DFT results

RuNi5 (space group No. 65) was studied in PBEsol, where its formation energy from the elements equals 0.08 eV/atom.

Hf6C (space group No. 162) was studied in SOGGA, where its mean atomic volume equals 19.4 A^3/atom.

Within r²SCAN, Na2Li2RhO4 (space group No. 12) is found to have a magnetic moment of 0.11 Bohr magnetons per atom.

Within HSE06, PbSi5Ge6 (space group No. 156) (at 0.5 gigapascals) is found to have a density of states N(E) averaged over approximately EF ± 0.4 eV of 0.111 states/eV per atom.

HfZrV6Ge4 (space group No. 38) ((001) in-plane biaxial strain of +2.4%) was studied in r²SCAN, where its strain energy equals 15.81 meV per atom and its average in-plane stress (σxx + σyy)/2 (tensile > 0) equals 6.575 GPa.

Within HSE06, TaAu3 (space group No. 187) is found to have a single-crystal elastic constant C13 of 116.7 GPa, a single-crystal elastic constant C33 of 244.2 GPa, a single-crystal elastic constant C44 of 35.52 GPa, a Hill-averaged Poisson ratio of 0.379, an isotropic aggregate VP of 3.413 km/s and a vt (polycrystal) of 1.508 km/s.

RbAsS3 (space group No. 71) was studied in mBJ, where its calculated minimum direct band gap equals 2.454 eV.

Within PBEsol, Cd3ZnS3Se (space group No. 38) is found to have a cell length a of 4.075 Å, a lattice constant b of 8.187 Å, a lattice constant c of 11.59 Å, a mass per unit volume of 4.964 g/cm³ and an avg. NN distance rNN of 2.458 Å.

Within WC, TaTi3SiC2 (space group No. 63) (remark: doubtful: it includes the strain energy of another functional's geometry) is found to have a formation energy from the elements of -0.87 eV/atom.

Nb2SN (space group No. 194) was studied in PBEsol, where its lowest zone-centre optic mode frequency (negative when imaginary) equals 78.98 cm-1.

Within rVV10, TiFe2Sn (space group No. 123) is found to have a B0 of 179 GPa.

Within AM05, Cr3Ni (space group No. 223) ((001) in-plane biaxial strain of +1%) is found to have a density of states N(E) averaged over approximately EF ± 0.2 eV of 1.457 states/eV per atom, a strain energy of 3.860 meV per atom and an average in-plane stress (σxx + σyy)/2 (tensile > 0) of 5.537 GPa.

In4GeO3 (space group No. 139) was studied in MACE-MPA-0 (machine-learned potential), where its mean atomic volume equals 17.2 A^3/atom.

ZrSeTe (space group No. 5) was studied in r²SCAN+D3(BJ), where its density of states N(E) averaged over approximately EF ± 0.4 eV equals 0.155 states/eV per atom and its relative energy vs. C2/m ordering equals 6.396 meV per atom.

C10H18Br2N4S2Sn (space group No. 2) (uniaxial strain ε = +1.2% along [010]) was studied in r²SCAN+rVV10 (remark: doubtful: the cells may differ in a second way, such as a distortion that only some of them made, so their differences needn't come from the stated change), where its directional harmonic mean hole mass ⟨1/mh*⟩⁻¹ equals 3.776 m0.

Mn3Ni5 (space group No. 65) (uniaxial strain ε = -2% along [010]) was studied in PBEsol, where its magnetic moment equals 1.62 Bohr magnetons per atom.

CuGeOS (space group No. 129) was studied in rev-vdW-DF2, where its mean atomic volume equals 17.9 A^3/atom.

Pb2CN2Cl2 (space group No. 12) was studied in HLE17, where its directional harmonic mean hole mass ⟨1/mh*⟩⁻¹ equals 0.735 m0.

Within HISS, FeCo2Ir2ZnGa2 (space group P4mm) is found to have a calculated Eg of 0.00 eV.

Within PET-MAD-S 1.6 (machine-learned potential), CdTi2Mo (space group No. 123) (remark: without LO-TO splitting) is found to have a highest optical phonon frequency at Γ of 286 cm-1.

MnFeSn (space group Pnma) was studied in r²SCAN, where its density of states N(E) averaged over approximately EF ± 0.4 eV equals 0.456 states/eV per atom, its spin polarization near EF equals -39.72 % and its largest on-site spin moment equals 3.765 μB.

CuAl2PS2 (space group I-4m2) was studied in HSE06, where its mass per unit volume equals 3.058 g/cm³, its avg. NN distance rNN equals 2.306 Å, its cell length a equals 3.777 Å, its lattice constant c equals 16.18 Å and its mean S-site bond distance (CN = 4) equals 2.310 Å.

Mg3CrO6 (space group No. 146) was studied in HSE06+BSE, where its median energy of optical transitions equals 3.831 eV.

Al2PAs (space group No. 166) was studied in SCAN+rVV10, where its directional harmonic mean hole mass ⟨1/mh*⟩⁻¹ equals 0.201 m0.

Within PBEsol, GaSbAl4N2P4 (space group Cm) is found to have a calculated Eg of 0.47 eV.

LaYSc2O6 (space group No. 123) was studied in PBEsol, where its formation energy from the elements equals -3.31 eV/atom.

InBAs2 (space group No. 160) was studied in BEEF-vdW, where its density of states N(E) averaged over approximately EF ± 0.2 eV equals 0.082 states/eV per atom.

Within HSE06, Ag2ScAsSe4 (space group No. 74) is found to have a calculated minimum direct band gap of 1.208 eV.

Within PET-OMat-S (machine-learned potential), Hg3S2Te (space group No. 9) (P1-ordered) is found to have a mean atomic volume of 30.0 A^3/atom.

Within PBEsol, AlPO4 (space group P6422) (+1% biaxial strain in the (0001) plane) is found to have a strain energy of 0.859 meV per atom and an average in-plane stress (σxx + σyy)/2 (tensile > 0) of 1.111 GPa.

Ag2CdTiSSe3 (space group No. 38) was studied in MACE-MPA-0 (machine-learned potential), where its formation energy from the elements equals -0.52 eV/atom.

Within HISS+SOC, Bi2O2Se (space group I4/mmm) (+2.25% shear strain between [001] and [100]) is found to have a calculated Eg of 1.17 eV.